Calculated properties

aq. H2O2 oxidation of Si(GeH3)(OH)F-GeH3 (Si-Ge bond, SiGe cluster model) (3 further explicit waters, etchant at 1 mol/L, multistep oxidation) was studied in ωB97M-V/C-PCM//B3LYP-D4 (remark: this method missed its lab check), where its ΔGRC relative to isolated reactants (T = 25 °C) equals 32.5 kJ mol⁻¹, its Gibbs free energy of the intermediate (adduct) relative to the separated reactants at 25 °C equals 55.3 kJ mol⁻¹, its G_rel of TS2 (Ge–O formation, Si–Ge and O–O scission, H-transfer, 25 °C, zero at isolated reactants) equals 84.0 kJ mol⁻¹ and its Gibbs free energy change from the separated reactants to the product complex at 25 °C equals -447.3 kJ mol⁻¹. An O atom (bonded to 3 Ga; 3.45 Å from the defect) at interstitial H (charge +1; as a hydroxyl; nearest metals Ga at 2.5 Å, In at 2.7 Å, In at 3.0 Å, Zn at 3.0 Å and Ga at 3.1 Å) in amorphous InGaZnO_x (In/Ga/Zn molar ratio 1/2/1) was studied in LAK on r2SCAN geometries (remark: such values missed their lab check; a learned potential made the glass), where its NQCC C_Q for ¹⁷O equals 4.39 MHz. Within DD-r2SCAN, Mn on B's site in cubic BAs (F-43m) (net spin 3 μB at charge +1 and 4 μB at charge 0) (remark: may be a broken-symmetry spin state; such values missed their lab check) is found to have a PL band width W(0 K) for electron capture by the +1 state of 0.10 eV. the gas-phase dissociative electron attachment e⁻ + MnEt(CO)4 → MnEt(CO)3⁻ + CO was studied in PBE0-D3(BJ)//ωB97X-D3(BJ) (remark: not checked against measurements; the double hybrid and the other functionals disagree), where its thermodynamic energy threshold E_thr at 0 K equals -0.08 eV. Within optB88-vdW//rev-vdW-DF2, the reaction Ru(EtCp)2* + H* → Ru(EtCp)* + EtCpH* on Al-terminated RuAl(100) precovered with 13.6 H per nm² (1.61 nm² cell, EtCpH: 1-ethylcyclopentadiene) (remark: the same calculation in rev-vdW-DF2 missed its lab check on clean surfaces' barriers; only an estimate, as no saddle converged) is found to have an activation energy relative to the separately adsorbed reactants of 1.70 eV. The yttrium–vacancy complex (Y(Hf)–V(O)) in monoclinic HfO2 (P21/c, monoclinic) (on the O site with 3 Hf neighbours at a mean 2.08 Å, net spin 0 μB at charge -1 and 1 μB at charge -2) was studied in DD-r2SCAN (remark: the pair isn't bound at some charges), where its ε(-/2-) − Ev equals 6.08 eV and its Ec − ε(-/2-) equals 0.50 eV. A Ga atom (bonded to 4 O at 1.78 to 1.93 Å) in In-Ga-O in the amorphous phase (In:Ga at. ratio 1:2) (defect-free, quenched sample 6) was studied in HSE06 on r2SCAN geometries (remark: such values missed their lab check; a learned potential made the glass), where its C_Q(⁷¹Ga) equals 19.0 MHz. Within r2SCAN ΔSCF, an O atom (neighbours Ga at 1.83 Å (which has 4 O), Ga at 1.88 Å (5 O), Zn at 2.04 Å (5 O), Ga at 2.13 Å (5 O)) in Ga-Zn-O in the amorphous phase (Ga:Zn at. ratio 5:1) (defect-free, quenched sample 6) (remark: not checked against measurements; a learned potential made the glass) is found to have a ΔBE(O 1s) relative to the O mean in the defect-free film of -0.02 eV. one Ni atom incorporated in the a-SiC:H network with 42% H (Fermi level at mid-gap) was studied in PBEsol on r2SCAN geometries (remark: not checked against measurements; the glass is a bond-switching model), where its stable charge state q equals 0.00 e. Within HSE, the zinc–vacancy complex (Zn(Ga)–V(As)) in GaAs (in its lowest form at each charge) is found to have a defect relaxation volume for q = 0 of -9.5 Å³, a lowest (most negative or least positive) strain derivative of the formation energy among defect orientations, (001) biaxial tension, q = 0 of 21 meV/%, an upper bound over defect orientations of the formation energy change per unit tensile biaxial strain in the (001) plane, defect charge 0 of 107 meV/%, a strain derivative of the defect formation energy for uniaxial stress along [110] (tensile strain positive), charge state 0, minimum over defect orientations of 2 meV/% and a dE_f/dε for uniaxial stress ∥ [110] (ε > 0 in tension, q = 0, max. over orientations) of 103 meV/%. Within DD-r2SCAN, the hafnium–fluorine complex (Hf(Si)–F(i)) in alpha-quartz SiO2 (P3221, trigonal) (net spin 0 μB at charge +1 and 1 μB at charge 0, in a metastable form at charge 0) (remark: it has rearranged away from the named sites; the same atoms are lower as another defect; a lower electronic state was found; such values missed their lab check) is found to have a structural relaxation energy of the q = +1 state from the atomic positions of the q = 0 state of 3.49 eV and a structural relaxation energy of the q = 0 state from the atomic positions of the q = +1 state of 7.72 eV. Within LDA + Kubo-Greenwood on PBEsol geometries, Ru65W35 in amorphous form (melt-quenched, atoms at rest) (remark: the same calculation in r2SCAN missed its lab check on glasses; a learned potential made the glass) is found to have a ρ0 of 111 μΩ·cm. the aqueous cleavage of the B-N bond of B(NH2)2-NHB(NH2)2 (a cluster model of boron nitride) by water (helped by H3PO4) (3 further explicit waters, etchant at 1 mol/L, associative path) was studied in LC-ωPBE-D3(BJ)/SMD//B3LYP-D4 (remark: this method missed its lab check; the change with temperature is unreliable; probably overstates the barrier, as another protonated group would leave first), where its log10 of the Eyring rate constant per bond (s⁻¹) at 80 °C and 1 M etchant equals 3.5 and its log10 of the Eyring rate constant per bond (s⁻¹) at 160 °C and 1 M etchant equals 5.2. Within r2SCAN+rVV10, the etch step (*Si)3CH + OH(g) → (*Si)3C• + H2O(g) (OH• taking H) on 4H-SiC(000-1) fully terminated with H, one per surface C atom (0.98 nm² cell) (remark: on the hexagonally stacked one of this polytype's two terraces) is found to have a zero-point energy correction to the reaction energy, from separated reactants to separated products of 0.05 eV. Within HSE06-D3(BJ)//r2SCAN+rVV10, the reaction Ga* + 3 F* + 3 HCOOH(g) → Ga vacancy + Ga(HCOO)3(g) + 3 HF(g) at a top Ga atom (originally bonded to 6 F) on GaF3(01-12) surface at a six-coordinate site (2.01 nm² cell) (remark: r2SCAN+rVV10 missed its lab check on which materials etch) is found to have a total reaction energy per atom removed of 3.52 eV. Si-O bond breaking by aqueous F⁻/NH4⁺ etchant in the Si(CH3)2(OH)-OSi(OH)3 cluster model of low-k carbon-doped oxide (3 further explicit waters, etchant at 1 mol/L, its parts already together, associative path) was studied in B3LYP-D4/C-PCM (remark: this method missed its lab check), where its free energy difference at 25 °C between the two points that fix the ωB97M-V barrier (upper minus lower) equals 66.5 kJ mol⁻¹. Within harmonic transition-state theory on optB88-vdW//rev-vdW-DF2, IrH(PF3)4(ads) → Ir(PF3)4(ads) + H(ads) on Ir(111) at a CO precoverage of 5.6 nm⁻² (1.61 nm² cell) (remark: the same calculation in rev-vdW-DF2 missed its lab check on clean surfaces' barriers; an adsorbed state may be short-lived; the barrier may be too high, as the path starts above the reactants' lowest state; may be too fast, as any rise to the separated fragments isn't counted) is found to have a log10 of the forward rate coefficient in s⁻¹ at 200 °C of 0.1, a log10 of the forward rate coefficient in s⁻¹ at 300 °C of 2.2 and a log10 of the forward rate coefficient in s⁻¹ at 400 °C of 3.7. Within PBEsol ΔSCF on r2SCAN+rVV10 geometries, an O atom (bonded to C, and to Si of the surface; accepting an H bond from O) of intact adsorbed acetylacetone (enol) on bare Si(111) reconstructed 2×2 with adatoms and rest atoms (coverage 0.65 per nm²) (remark: not checked against measurements; the real surface's full reconstruction is left out; at best metastable, as a reacted form is lower) is found to have a ΔBE(O 1s) relative to gas-phase acacH (O bonded to C) of -0.50 eV. The aluminum–yttrium complex (Al(Zr)–Y(Hf)) in HfZrO4 (Pc, monoclinic) (polar orthorhombic phase, Hf and Zr in alternate (001) planes, charge -1, spin 1/2, about C1 symmetry, nucleus: O with 1 Al at 2.00 Å, 1 Zr at 2.06 Å and 1 Hf at 2.17 Å, 2.47 Å from the atom with the most spin) was studied in PBEsol on HSE06 geometries (remark: this charge is never the stable one), where its a_iso(¹⁷O) equals -18.1 MHz, its uniaxial hyperfine constant b of the oxygen-17 nucleus (A∥ = a + 2b) equals -24.7 MHz, its nuclear quadrupole coupling constant of ¹⁷O equals -1.91 MHz and its site spin magnetisation (Voronoi-cell integration) equals 0.158 electrons. a single C atom inserted into amorphous Ir45Ta55 (mean over cells) was studied in r2SCAN on a learned potential's geometries (remark: a learned potential made the glass; too high, as those sites weren't relaxed in DFT), where its median ΔE of the other sites relative to the lowest-energy site equals 2.45 eV. a single Hf adatom on monolayer h-BN was studied in rev-vdW-DF2 (remark: the same calculation in r2SCAN+rVV10 missed its lab check on metal adatoms), where its E_ads (vs. isolated atom, negative = bound) equals -0.789 eV. A Hf atom (bonded to 7 O at 1.96 to 2.69 Å; 2.3 Å from the defect's centre; 2.0 Å into the amorphous HfO2 from the interface at the Ga face (0001) of GaN) at an O vacancy (charge +2; 2.5 Å into the amorphous HfO2 from the interface at the Ga face (0001) of GaN) in a stack of HfO2/GaN(0001) stack was studied in HSE (remark: one small model of the interface), where its ground-state Hf partial charge from intrinsic atomic orbitals equals 1.59 e. Within r²SCAN, osmium replacing titanium in rutile TiO2 (net spin 0 μB at charge +4 and 1 μB at charge +3) (remark: an unsure charge correction; depends on the cell's size; the host also self-traps holes; such energies were too low in their lab check) is found to have a vertical absorption energy for exciting a valence band electron to the defect at charge +4 of 1.05 eV. Within G0W0@ωB97X-D3(BJ)//ωB97X-D3(BJ), gaseous TeCl(OiPr) (name: chloro(isopropoxo)tellurium) (remark: not checked against measurements) is found to have an ionization energy of occupied level 2, counted from the highest, degenerate levels grouped of 10.7 eV, an ionization energy of occupied level 3, counted from the highest, degenerate levels grouped of 11.3 eV, an ionization energy of occupied level 4, counted from the highest, degenerate levels grouped of 12.0 eV, an ionization energy of occupied level 5, counted from the highest, degenerate levels grouped of 12.1 eV, an ionization energy of occupied level 6, counted from the highest, degenerate levels grouped of 12.8 eV and an ionization energy of occupied level 7, counted from the highest, degenerate levels grouped of 13.2 eV. the reaction Ti(N(CH3)2)2Cl* → Ti(N(CH3)2)Cl* + N(CH3)2* on Si/Ti-terminated Ti5Si3(0001) was studied in optB88-vdW//rev-vdW-DF2 (remark: this method puts whole depositions too far uphill; the program warned about an electronic state), where its reaction energy with each species adsorbed separately equals 0.04 eV. Within r2SCAN on HSE06 geometries, the silver–vacancy complex (Ag(Zn)–V(Zn)) in ZnO (charge 0, spin 1/2, about Cs symmetry, nucleus: O with 4 Zn at 1.98 Å, 2.98 Å from the atom with the most spin) (remark: in a test radical the isotropic part was over 25% off the all-electron value) is found to have an a_iso(¹⁷O) of -5.00 MHz and a uniaxial hyperfine constant b of the oxygen-17 nucleus (A∥ = a + 2b) of -7.86 MHz. The etch step (*N)2(*NH)Si(NH2) + HF(g) + H2O(g) → (*N)2(*NH)SiF + H2O(g) + NH3(g) (HF replacing NH2, with H2O as the proton's relay) on amorphous Si3N4 surface terminated with 4.3 NH2 and 4.3 NH per nm² (at the Si that starts bonded to N at 1.71, N at 1.71, N at 1.81 and N at 1.85 Å, whose 1.71 Å bond breaks, 1.16 nm² cell) was studied in HSE06-D3(BJ)//r2SCAN+rVV10 (remark: its edge-sharing tetrahedra may be unusually reactive; one patch of a glass that a learned potential made; one site of one small amorphous model; the surface is metastable, as it has a lower form), where its calculated thin-slab E_gap incl. surface states after reaction and desorption of any volatile product equals 4.54 eV, its highest occupied energy level of the slab relative to vacuum after the reaction step and removal of any gaseous product equals -5.39 eV and its lowest unoccupied energy level of the slab relative to vacuum after the reaction step and removal of any gaseous product equals -0.85 eV. An O atom (bonded to 1 In, 1 Ga and 1 Zn; 3.75 Å from the defect) at interstitial H (charge +1; as a hydroxyl; nearest metals Zn at 2.4 Å, In at 2.5 Å, Zn at 2.6 Å, Ga at 2.8 Å and Zn at 3.5 Å) in amorphous InGaZnO_x (In/Ga/Zn molar ratio 1/3/2) was studied in LAK on r2SCAN geometries (remark: such values missed their lab check; a learned potential made the glass), where its NQCC C_Q for ¹⁷O equals 5.12 MHz. an O vacancy near the interface of HfSiO4 on Si(001) (2.7 Å into the amorphous HfSiO4 from interface 1, the upper (001) face of Si against HfSiO4, at a site bonded to 2 Hf + 1 Si) was studied in r²SCAN (remark: one site in one model; one charge is only metastable; includes a wider rearrangement of the stack; not converged with the cell's size; a lower structure may be missing; the same calculation in HSE06 missed its lab check), where its (+2/+1) charge transition level above the Si VBM equals 0.82 eV. gaseous As(iPr)3⁺ (doublet, cation of: triisopropylarsine) was studied in ωB97X-D3(BJ), where its net Hirshfeld charge on the As atom equals 0.48 e, its Hirshfeld charge on each isopropyl ligand equals 0.17 e, its net Hirshfeld spin population at the As site equals 0.70 and its Hirshfeld spin population on each isopropyl ligand equals 0.10. wurtzite Al0.75Sc0.25N doped with O (6.25% of anion sites), charge-compensated by cation vacancies (2.08% of cation sites) ((0001) film at 0% biaxial strain, one quasi-random Al35Sc12N45O3 cell, lowest unconstrained path found for polarization reversal in 48 formula units) was studied in GGA-PBEsol (remark: not checked against measurements), where its ferroelectric switching barrier equals 69.0 meV per formula unit. Within TASK on r2SCAN+rVV10 geometries, a slab of Pca2_1 Hf0.5Zr0.5O2(111) in contact on both sides with the (111) surface of short-circuited iridium electrodes (6 cation planes thick, ordered alloy, fcc Ir strained to fit the film, abrupt single-domain model, polarization counted from cubic fluorite, with 1/2 O removed for each outermost cation at its top interface, at the top electrode) (remark: the same calculation in r2SCAN+rVV10 missed its lab check; includes any change in the interface's bonding) is found to have a change in electron Schottky barrier height on polarization reversal (P away from minus toward the electrode) of 0.02 eV.